Calculated properties

MgLu$_2$HfO$_6$ (space group R3) by r2SCAN (remark: without LO-TO splitting) => highest Γ-point phonon frequency 674 cm⁻¹
Ti4CuAg (space group P4/mmm), on the lattice of Ti4AuAg by PBEsol (remark: without LO-TO splitting) => highest Γ-point phonon frequency 273 cm⁻¹
Zr$_3$Se$_2$ (space group I4/mmm) by rVV10 (remark: without LO-TO splitting) => highest Γ-point phonon frequency 233 cm⁻¹
Ga5Al2SbAs6 (space group R3m), +3% uniaxial strain along [11-20], other dimensions held by r2SCAN (remark: without LO-TO splitting) => highest Γ-point phonon frequency 370 cm⁻¹
Al$_4$NP$_2$As (space group P-4m2) by GFN1-xTB (tight binding) (remark: without LO-TO splitting) => highest Γ-point phonon frequency 430 cm⁻¹
HfRuRhGa (space group F-43m), +4.5% biaxial (001) strain at constant perpendicular cell length by HSE06 (remark: without LO-TO splitting) => highest Γ-point phonon frequency 203 cm⁻¹
KNaCdSiS$_2$Se$_2$ (space group P1) by PBEsol (remark: without LO-TO splitting) => highest Γ-point phonon frequency 525 cm⁻¹
rhombohedral Ca$_3$SiO$_5$ (space group R3m) by r2SCAN (remark: without LO-TO splitting) => highest Γ-point phonon frequency 972 cm⁻¹
SrTi$_2$C$_2$ (space group I4/mmm), lattice fixed to that of SrMn$_2$C$_2$ by r2SCAN (remark: without LO-TO splitting) => highest Γ-point phonon frequency 667 cm⁻¹
In$_2$Te$_3$ (space group P2$_1$/m) by PBEsol (remark: without LO-TO splitting) => highest Γ-point phonon frequency 190 cm⁻¹
Ca$_2$BiBr (space group R-3m) by SOGGA11 (remark: without LO-TO splitting) => highest Γ-point phonon frequency 189 cm⁻¹
Hf$_5$Pt$_3$ (space group P-4m2), uniaxially strained by +3% along [001] by HSE06 (remark: without LO-TO splitting) => highest Γ-point phonon frequency 240 cm⁻¹